Simulation summary

Compound & Symmetry & System & Functional & Remark & Result & experimental value \\
\hline
KLaSn2O6 & I-42m & - & r²SCAN & - & volume 13.3 Å³/atom & - \\
hexagonal Pt₂Si₃ & P6₃/mmc, #194 & +2% biaxial strain in the (10-10) plane & MS1 & - & density of states within about 0.2 eV of the Fermi level 0.283 states/eV per atom; energy relative to the unstrained cell 10.39 meV/atom; mean in-plane stress, positive in tension 5.258 GPa & - \\
tetragonal FePt₃ & I4/mmm, #139 & - & PBEsol & - & density of states within about 0.2 eV of the Fermi level 1.106 states/eV per atom; mean Fermi velocity 2.777 10⁵ m/s; spin polarisation near the Fermi level -7.36 %; largest spin moment on one atom 3.075 μB; orbital moment of the most magnetic element 0.094 μB & FePt3 (phase not stated): ordered moment 3.3 μB (for Fe) \\
NaAl2S3I & Cm & - & PET-OMat-S (machine-learned potential) & - & volume 27.3 Å³/atom & - \\
orthorhombic BaAg₂SiO₃Se & Cmm2, #35 & - & PBEsol & - & lowest optical phonon at the zone centre (negative if imaginary) -25.83 cm⁻¹ & - \\
SiN2 & Pa-3 & - & GFN1-xTB (tight binding) & - & volume 7.7 Å³/atom & - \\
hexagonal W₂MoSe₆ & P6̄m2, #187 & -1.5% biaxial strain in the (0001) plane & HSE06+D3 & - & strain normal to the (0001) plane 0.524 % & - \\
orthorhombic CS₂ & Cmce, #64 & at 3 GPa & mBEEF & - & mean electron effective mass 1.01 m_e & - \\
rhombohedral VSTe & R3̄m, #166 & - & HSE06 & - & largest spin moment on one atom 1.672 μB & - \\
tetragonal Tl₂InBr₄Cl & I4mm, #107 & - & CAM-B3LYP & - & calculated band gap 6.63 eV & - \\
COTe & R3m & - & HSE06+D3 & - & calculated band gap 3.98 eV & - \\
rhombohedral Pb₂HgZn₂Te₅ & R3m, #160 & - & MACE-MPA-0 (machine-learned potential) & - & volume 37.7 Å³/atom & - \\
ScB6As7 & R3 & - & HSE06 & - & volume 15.3 Å³/atom & - \\
monoclinic Ti₅Ge₂Si₃ & P2/m, #10 & at 3 GPa & LAK & doubtful & density of states within about 0.2 eV of the Fermi level 0.462 states/eV per atom & - \\
beta1-K₂UF₆ & - & - & PBEsol+U & - & calculated band gap 3.66 eV & - \\
SnSc6Te10 & R-3m & -1.5% biaxial strain in the (0001) plane & rVV10 & - & energy relative to the unstrained cell 3.513 meV/atom; mean in-plane stress, positive in tension -1.232 GPa & - \\
cubic Na₂CdZnF₆ & Fm3̄m, #225 & - & PET-MAD-S 1.6 (machine-learned potential) & without LO-TO splitting & highest zone-center phonon frequency 564 cm-1 & - \\
trigonal RuIr₂Si₂ & P3̄m1, #164 & - & LDA & - & volume 13.8 Å³/atom & - \\
trigonal WTa₂S₂Se₂Te₂ & P3m1, #156 & - & r2SCAN+rVV10 & - & volume 22.8 Å³/atom & - \\
triclinic C₁₈H₂₄N₂O₄ & P1̄, #2 & at 1 GPa & HSE06+D3 & - & longest distance from O to its first shell of neighbours 1.276 Å & - \\
orthorhombic TaNbNi & Fmmm, #69 & - & r²SCAN & - & lattice constant a 4.849 Å; lattice constant b 8.679 Å; lattice constant c 8.851 Å; density 11.86 g/cm³; mean distance to the nearest neighbour 2.561 Å & - \\
tetragonal Cs₂NaScCl₆ & P4/mmm, #123 & P4/mmm order with 33% unlike pairs & HSE06 & - & calculated band gap 3.05 eV & - \\
Cd2SeTe & P4/nmm & - & rev-vdW-DF2 & - & volume 25.5 Å³/atom & - \\
triclinic CaNbVO₆ & P1̄, #2 & P-1 order with 67% unlike pairs & LDA & doubtful: it includes the strain energy of another functional's geometry & energy relative to the Cm order -6.623 meV/atom & - \\